[HSE06 + spin-orbit coupling] In₀.₃₇₅Ga₀.₆₂₅As₀.₄₃₇₅P₀.₅₆₂₅/In₀.₇₅Al₀.₂₅P heterojunction grown on GaAs(001): electron barrier from the first layer into the second = 0.211 eV, hole barrier from the first layer into the second = 0.316 eV, theoretical first layer's gap = 1.476 eV, theoretical second layer's gap = 2.002 eV